Computed values

ωB97M-V/SMD//B3LYP-D4 run on aqueous reaction H2O + H16GeOSi9 (SMILES [OH][Ge]12[SiH2][SiH]3[SiH2][SiH]([SiH2][SiH]([SiH2]3)[SiH2]1)[SiH2]2) → H18GeO2Si9 (SMILES [OH][Ge]1([OH])[SiH2][SiH]2[SiH2][SiH]([SiH3])[SiH2][SiH]([SiH2]2)[SiH2]1), undissociated molecules at 1 mol/L in pure water, no explicit solvent (remark: checked against only a few measurements) finished: reaction Gibbs energy ΔrG at 25 °C = 11.7 kJ/mol, electronic energy difference ΔEel (products minus reactants) = -4.2 kJ/mol
PBE0-D3(BJ)/SMD//B3LYP-D4 run on NH₂OH + SiH₃(GeH₃) reaction yielding SiH₂(GeH₃)(ONH₂) + H₂ in water, undissociated molecules at 1 mol/L in pure water, no explicit solvent (remark: checked against only a few measurements) finished: reaction Gibbs energy ΔrG at 25 °C = -32.2 kJ/mol
r2SCAN-D4/SMD//B3LYP-D4 run on H₂O₂ + SiF(OH)(OSiH₃)₂ reaction yielding SiF(OH)(OOH)(OSiH₃) + SiH₃(OH) in water, undissociated molecules at 1 mol/L in pure water, no explicit solvent (remark: checked against only a few measurements) finished: reaction Gibbs energy ΔrG at 25 °C = 30.9 kJ/mol
LC-ωPBE-D3(BJ)/SMD//B3LYP-D4 run on Si(NH₂)₃(NHSiH₃) + H₂O₂ reaction yielding NH₃ + Si(NH₂)₂(OOH)(NHSiH₃) in water, undissociated molecules at 1 mol/L in pure water, no explicit solvent (remark: checked against only a few measurements) finished: reaction Gibbs energy ΔrG at 25 °C = -32.1 kJ/mol
r2SCAN-D4/SMD//B3LYP-D4 run on aqueous reaction HF + C6H5F3Si (SMILES F[Si](F)(F)c1ccccc1) → SiF4 + C6H6 (SMILES c1ccccc1), undissociated molecules at 1 mol/L in pure water, no explicit solvent (remark: checked against only a few measurements; the continuum hydrates HF too weakly) finished: reaction Gibbs energy ΔrG at 25 °C = -117.7 kJ/mol
r2SCAN-D4/SMD//B3LYP-D4 run on S(O)₂(OH)(OOH) + GeH(OH)₂(SiH₃) reaction yielding H₂SO₄ + GeH(OH)₂(OSiH₃) in water, undissociated molecules at 1 mol/L in pure water, no explicit solvent (remark: checked against only a few measurements) finished: reaction Gibbs energy ΔrG at 25 °C = -462.4 kJ/mol
PBE0-D3(BJ)/SMD//B3LYP-D4 run on SiHF₃ + NH₂OH reaction yielding SiF₃(ONH₂) + H₂ in water, undissociated molecules at 1 mol/L in pure water, no explicit solvent (remark: checked against only a few measurements) finished: reaction Gibbs energy ΔrG at 25 °C = -59.1 kJ/mol
PBE0-D3(BJ)/SMD//B3LYP-D4 run on aqueous reaction CH3C(O)OOH + H10Si5 (SMILES [SiH2]1[SiH2][SiH2][SiH2][SiH2]1) → CH3COOH + H10OSi5 (SMILES O1[SiH2][SiH2][SiH2][SiH2][SiH2]1), undissociated molecules at 1 mol/L in pure water, no explicit solvent (remark: checked against only a few measurements) finished: reaction Gibbs energy ΔrG at 25 °C = -462.3 kJ/mol
LC-ωPBE-D3(BJ)/SMD//B3LYP-D4 run on the aqueous reaction H3PO4 + Zr(OH)3(OZrF2(OH)) → ZrF2(OH)(OP(O)(OH)2) + Zr(OH)4, undissociated molecules at 1 mol/L in pure water, no explicit solvent (remark: checked against only a few measurements) finished: reaction Gibbs energy ΔrG at 25 °C = -16.2 kJ/mol
PBE0-D3(BJ)/SMD//B3LYP-D4 run on aqueous reaction H2O2 + H4O4Si2 (SMILES O[Si]1(O)O[SiH2]O1) → Si(OH)2(OOH)(OSiH2OH), undissociated molecules at 1 mol/L in pure water, no explicit solvent (remark: checked against only a few measurements) finished: reaction Gibbs energy ΔrG at 25 °C = -53.8 kJ/mol
LC-ωPBE-D3(BJ)/SMD//B3LYP-D4 run on the aqueous reaction CH3C(O)OOH + H16GeOSi9 (SMILES O[Si]12[SiH2][SiH]3[SiH2][SiH]([SiH2][SiH]([SiH2]3)[GeH2]1)[SiH2]2) → CH3COOH + H16GeO2Si9 (SMILES O[Si]12[O][GeH2][SiH]3[SiH2][SiH]([SiH2][SiH]([SiH2]3)[SiH2]1)[SiH2]2), undissociated molecules at 1 mol/L in pure water, no explicit solvent (remark: checked against only a few measurements) finished: reaction Gibbs energy ΔrG at 25 °C = -422.8 kJ/mol
PBE0-D3(BJ)/SMD//B3LYP-D4 run on reaction Si(OH)₂(CH₃)(OSiH₃) + H₃PO₄ → CH₄ + Si(OH)₂(OSiH₃)(OP(O)(OH)₂) in water, undissociated molecules at 1 mol/L in pure water, no explicit solvent (remark: checked against only a few measurements) finished: reaction Gibbs energy ΔrG at 25 °C = -86.6 kJ/mol
ωB97M-V/C-PCM//B3LYP-D4 run on aqueous reaction H3PO4 + [SiF3(OAl(OH)3)]⁻ → SiF3(OP(O)(OH)2) + [Al(OH)4]⁻, undissociated molecules at 1 mol/L in pure water, no explicit solvent (remark: checked against only a few measurements) finished: reaction Gibbs energy ΔrG at 25 °C = 73.1 kJ/mol
ωB97M-V/C-PCM//B3LYP-D4 run on NH₂OH + Si(SiH₃)₄ reaction yielding Si(ONH₂)(SiH₃)₃ + SiH₄ in water, undissociated molecules at 1 mol/L in pure water, no explicit solvent (remark: checked against only a few measurements) finished: reaction Gibbs energy ΔrG at 25 °C = -44.8 kJ/mol
PBE0-D3(BJ)/SMD//B3LYP-D4 run on HCl + SnF₃(OSi(OH)₃) → Si(OH)₄ + SnF₃Cl (in water), undissociated molecules at 1 mol/L in pure water, no explicit solvent (remark: checked against only a few measurements) finished: reaction Gibbs energy ΔrG at 25 °C = -57.4 kJ/mol
DLPNO-CCSD(T)/CBS//B3LYP-D4 plus ωB97M-V/SMD solvation run on HF + Si(OH)₂(CF₃)(OSiH₃) reaction yielding SiH₃(OH) + SiF(OH)₂(CF₃) in water, undissociated molecules at 1 mol/L in pure water, no explicit solvent (remark: checked against only a few measurements; the continuum hydrates HF too weakly) finished: reaction Gibbs energy ΔrG at 25 °C = -18.1 kJ/mol
DLPNO-CCSD(T)/CBS//B3LYP-D4 plus ωB97M-V/SMD solvation run on the aqueous reaction H3PO4 + H8O7Si5 (SMILES O[Si]12O[SiH2]O[SiH](O[SiH2]O1)O[SiH2]O2) → H2O + H9O10PSi5 (SMILES O=P(O)(O)O[Si]12O[SiH2]O[SiH](O[SiH2]O1)O[SiH2]O2), undissociated molecules at 1 mol/L in pure water, no explicit solvent (remark: checked against only a few measurements) finished: reaction Gibbs energy ΔrG at 25 °C = 14.9 kJ/mol
PBE0-D3(BJ)/SMD//B3LYP-D4 run on H₂O + Al(OH)₂(NH₂)(H₂O) reaction yielding NH₃ + Al(OH)₃(H₂O) in water, undissociated molecules at 1 mol/L in pure water, no explicit solvent (remark: checked against only a few measurements) finished: reaction Gibbs energy ΔrG at 25 °C = 29.3 kJ/mol
LC-ωPBE-D3(BJ)/SMD//B3LYP-D4 run on H₃PO₄(aq) + Zr(OH)(OSiH₃)₃(aq) → Zr(OH)(OSiH₃)₂(OP(O)(OH)₂)(aq) + SiH₃(OH)(aq), undissociated molecules at 1 mol/L in pure water, no explicit solvent (remark: checked against only a few measurements) finished: reaction Gibbs energy ΔrG at 25 °C = -5.7 kJ/mol
ωB97M-V/C-PCM//B3LYP-D4 run on the aqueous reaction NH2OH + GeH(GeH3)3 → GeH(GeH3)2(ONH2) + GeH4, undissociated molecules at 1 mol/L in pure water, no explicit solvent (remark: checked against only a few measurements) finished: reaction Gibbs energy ΔrG at 25 °C = 19.3 kJ/mol
ωB97M-V/C-PCM//B3LYP-D4 run on aqueous reaction H2O + H16Ge10O2 (SMILES [OH][Ge]1([OH])[GeH]2[GeH2][GeH]3[GeH2][GeH]([GeH2]2)[GeH2][GeH]1[GeH2]3) → H18Ge10O3 (SMILES [OH][Ge]([OH])([OH])[GeH]1[GeH2][GeH]2[GeH2][GeH2][GeH2][GeH]([GeH2]2)[GeH2]1), undissociated molecules at 1 mol/L in pure water, no explicit solvent (remark: checked against only a few measurements) finished: reaction Gibbs energy ΔrG at 25 °C = 23.8 kJ/mol
PBE0-D3(BJ)/SMD//B3LYP-D4 run on the aqueous reaction H5FO9Si6 (SMILES F[Si]12O[SiH]3O[SiH]4O[SiH](O3)O[SiH](O[SiH](O4)O1)O2) + H3PO4 → H8FO13PSi6 (SMILES O=P(O)(O)O[Si]1(F)O[SiH]2O[SiH]3O[SiH](O)O[SiH](O3)O[SiH](O2)O1), undissociated molecules at 1 mol/L in pure water, no explicit solvent (remark: checked against only a few measurements) finished: reaction Gibbs energy ΔrG at 25 °C = 18.9 kJ/mol
PBE0-D3(BJ)/SMD//B3LYP-D4 run on H₃PO₄(aq) + Si(SiH₃)(OSiH₃)₃(aq) → Si(SiH₃)(OSiH₃)₂(OP(O)(OH)₂)(aq) + SiH₃(OH)(aq), undissociated molecules at 1 mol/L in pure water, no explicit solvent (remark: checked against only a few measurements) finished: reaction Gibbs energy ΔrG at 25 °C = 14.4 kJ/mol
r2SCAN-D4/SMD//B3LYP-D4 run on H₂O + Si(OH)₃(OSc(OH)₂(H₂O)) → Si(OH)₄ + Sc(OH)₃(H₂O) (in water), undissociated molecules at 1 mol/L in pure water, no explicit solvent (remark: checked against only a few measurements) finished: reaction Gibbs energy ΔrG at 25 °C = 18.1 kJ/mol